DFT results

| compound | method | remark | ΔE_elec of reaction [eV] | reaction free energy ΔG(T = 200 °C, pi = 1 bar for each gas) [eV] | reaction free energy ΔG(T = 300 °C, pi = 1 bar for each gas) [eV] | reaction free energy ΔG(T = 400 °C, pi = 1 bar for each gas) [eV] |
|---|---|---|---|---|---|---|
| reaction WOCl4(g) + 2/3 CH3CH2OH(g) → W(s) + 1/3 CO2(g) + CO(g) + 4 HCl(g) | r2SCAN+rVV10//rev-vdW-DF2 | this method missed its lab check, putting depositions too far uphill | 3.83 | 1.00 | 0.50 | 0.00 |